At the the bands' velocities (r2SCAN, with PBEsol's spin-orbit correction) level, NbSiTe in P4/nmm (spin-orbit: if heavy) shows a plasma frequency ωp (r²SCAN, with any spin-orbit correction) of 3.42 eV.